DFT results

## YRh2Si2 (space group Fmmm), no spin
PBE results
energy of formation: -0.92 eV per atom